At the r2SCAN meta-GGA level, a Tiᵢ center in cubic Al₃InAs₄ in P-43m, no. 215 (an ordered alloy) shows a distance from the Ti atom to its nearest neighbour, As (charge +4) of 2.43 Å, a distance from the Ti atom to its nearest neighbour, As (charge +3) of 2.43 Å, a distance from the Ti atom to its nearest neighbour, Al (charge +2) of 2.69 Å and a distance from the Ti atom to its nearest neighbour, Al (charge +1) of 2.65 Å.